## low-density amorphous InGaZnO$_4$ (4.75 g/cm³), Zn atom (bonded to 3 O; 2.40 Å from the defect) at an O vacancy holding two H (charge +2; as one H on metal and a hydroxyl; the missing O was bonded to 2 In and 1 Ga; nearest metals Ga at 1.7 Å, In at 2.0 Å, In at 2.3 Å, In at 3.6 Å and Zn at 4.6 Å)
HSE06 on r²SCAN geometries results
remark: such values missed their lab check; a learned potential made the glass
nuclear quadrupole coupling constant C_Q of ⁶⁷Zn: 54.3 MHz

## a-In-Zn-O (cation ratio In:Zn = 1:5), Zn atom (bonded to 4 O at 2.01 to 2.04 Å), defect-free quenched configuration #1
LAK on r²SCAN geometries results
remark: such values missed their lab check; a learned potential made the glass
nuclear quadrupole coupling constant C_Q of ⁶⁷Zn: -15.1 MHz